Computed values

[RPBE] interstitially dissolved B at the [1-10] symmetric tilt Σ3 (112) grain boundary in CsCl-type RhAl, A = 0.87 nm² per solute (remark: not checked against measurements): segregation energy from an interstitial site in bulk RhAl (negative if bound) (most stable site) = -2.12 eV